Calculated properties

PdNi5 (P2/m, monoclinic)
functional: MACE-MPA-0 (machine-learned potential)
incompressibility: 203 GPa